Computed values

formula  case  theory  remark  result
thermal ALD of Ru on Ru(0001) with an Ru(hfac)2(CO)<sub>2</sub> half-cycle followed by a NH<sub>3</sub> half-cycle  doses: 10 Pa for 2 s then 100 Pa for 10 s, with 5 s purges, hfac: hexafluoroacetylacetonate  a mean-field microkinetic model on r²SCAN+rVV10//rev-vdW-DF2 (worse than guessing on published processes)  this model missed its lab check; the model has no sink for the precursor's carbon, so any that stays limits growth; self-limited growth, with solid C favoured  net Ru gain per ALD cycle at a substrate temperature of 400 °C 0.46 atoms/nm²
Al/Ru-terminated RuAl(110) with adsorbed CH<sub>3</sub>CHCH<sub>2</sub>  -  optB88-vdW//rev-vdW-DF2  the same calculation in rev-vdW-DF2 missed its lab check  E<sub>ad</sub> (negative = bound) -1.27 eV; formation energy referenced to gas-phase CH<sub>4</sub> and H<sub>2</sub> 1.53 eV
*Si<sub>3</sub>H<sub>8</sub> decomposition to *SiH<sub>3</sub>SiH<sub>2</sub> + *SiH<sub>3</sub> over the Si-terminated (110) facet of Mo<sub>3</sub>Si already covered by 14.8 F adatoms per nm²  slab cell with a surface area of 1.35 nm²  r²SCAN+rVV10//rev-vdW-DF2  the same calculation in rev-vdW-DF2 missed its lab check on clean surfaces' barriers; the layer has a lower arrangement that the search missed; the surface itself rearranges; counts from the reactant's rearranged layer; the top may be too high, as its layer is in a higher form than the reactant's; may include a further rebuilding of the surface; the barrier may be too low, as DFT didn't follow the whole path; an earlier saddle may be higher; it binds differently on the clean surface  transition-state energy relative to that on the clean surface, both referenced to the gas phase 4.35 eV
In-Ga-Zn oxide (amorphous, 2:1:1 metal atomic ratio)  Ga atom (bonded to 4 O; 3.58 Å from the defect) at an O vacancy holding one H (charge -1; as H on metal; the missing O was bonded to 1 In, 1 Ga and 1 Zn; nearest metals Ga at 1.5 Å, In at 1.9 Å, Zn at 2.4 Å, Ga at 3.4 Å and Ga at 3.6 Å)  r2SCAN meta-GGA  not checked against measurements; a learned potential made the glass; it may ionize in a larger cell; metals trap two of the electrons, and in HSE06 such forms are almost never as stable as charge +1; without the cell's charged background, about 0.2 eV higher per unit of positive charge; with the core hole its sign may differ  initial-state Ga 1s core-level binding energy shift relative to the Ga average in the defect-free film -0.25 eV; initial-state Ga 1s core-level binding energy shift relative to the same atom in the defect-free structure 0.00 eV
an extra Ge atom in organosilicate glass (SiCOH) with CH2 as a quarter of its bridges  Fermi level at mid-gap  r2SCAN meta-GGA  not checked against measurements; the glass is a bond-switching model; no lower charge was tried  energetically favoured charge state 0.00 e
(111)-oriented germanium in which every top surface atom carries one H atom  etch step (*Ge)SiCl3 → *GeCl + SiCl2(g) (SiCl2 leaving), A<sub>cell</sub> = 1.25 nm²  HSE06-D3(BJ)//r²SCAN+rVV10  r2SCAN+rVV10 missed its lab check on barriers; the products lie above the transition state; the saddle covers only part of the step  activation energy E<sub>a</sub> 1.98 eV; overall energy barrier (largest increase from any state to a subsequent one, including desorption) 2.45 eV
In-Ga-Zn oxide (amorphous, 3:2:1 metal atomic ratio)  O atom (bonded to 4 In at 2.16 to 2.25 Å), quenched, defect-free, sample ID 4  r²SCAN with semicore states  such values missed their lab check; a learned potential made the glass  ¹⁷O C_Q 3.15 MHz
metal-ferroelectric-metal stack of (111)-oriented Pca2_1 Hf<sub>0.5</sub>Zr<sub>0.5</sub>O<sub>2</sub> and Rh(111) electrodes at zero bias  6 cation planes thick, ordered alloy, fcc Rh strained to fit the film, abrupt single-domain model, polarization counted from cubic fluorite, with 1/2 O removed for each outermost cation at its top interface, polarized toward the top interface  RPBE on r²SCAN+rVV10 geometries  the same calculation in HSE06 missed its lab check  electron injection barrier at the electrode from which the polarization points away 1.80 eV; electron barrier Φ<sub>e</sub> at the interface with positive bound polarization charge 1.69 eV; Φ<sub>p</sub> (P pointing away from the interface) 2.34 eV; E<sub>F</sub> − E<sub>V</sub> at the interface that the polarisation points towards 2.45 eV
Mg/V co-substituted wurtzite AlN with cation-site fractions of 25% Mg and 12.5% V  σ = 0, Al<sub>30</sub>Mg<sub>12</sub>V<sub>6</sub>N<sub>48</sub> SQS (one configuration), homogeneous P reversal, wurtzite → h-BN-like → inverted wurtzite  DFT (PBEsol)  not checked against measurements  switching barrier E<sub>b</sub> 59.7 meV per formula unit; energy of the switched state referenced to the as-built state, dopants staying on the same sites -1.2 meV per formula unit; spontaneous polarization P<sub>s</sub> (half the switched charge along c) 126.5 μC cm⁻²
non-crystalline MgAl<sub>2</sub>O<sub>4</sub>  reaction Mg-O + HF → Mg-F + H-O of one molecule with one Mg-O bond, at one typical 2.09 Å bond of the attacked MgO4 unit, leaving-group O attached to 2 Al and 2 Mg, its other bonds at 84°, 102° and 129° to this one  r²SCAN on r²SCAN+rVV10 geometries  the same calculation in r2SCAN+rVV10 missed its lab check on reaction energies; a learned potential made the glass; other bonds change too; the search is unsure in glasses with a metal; the molecule falls apart with no barrier  ΔE<sub>rxn</sub> (vs. free molecule + empty glass, negative = favourable) -0.76 eV
Cu(110) slab with a single Rh-for-Cu substitution at 3.7 Å depth  -  rev-vdW-DF2  this method missed its lab check on pure metals  E<sub>f</sub>(Rh_Cu) with respect to solid Rh and Cu -0.05 eV
β-Si<sub>3</sub>N<sub>4</sub>(0001) surface terminated with 6.0 NH<sub>2</sub> and 6.0 NH per nm²  band of the antisymmetric C-H stretch of CH2 bonded to C and N (mixed with the C-H stretch of CH3 bonded to N; one mode per cell) at the reacting site before the step N-Hf(NH2)(NEtMe)2* + NH3 → N-Hf(NH2)2(NEtMe)* + HNEtMe (earlier: Hf(NEtMe)4 binds at N-H and loses NEtMe as HNEtMe, then NH3 replaces the grafted group's NEtMe with NH2, releasing HNEtMe), 1.5 nm² per periodic cell  DFT (PBEsol)  -  mean length of the bonds involved in the stretch 1.118 Å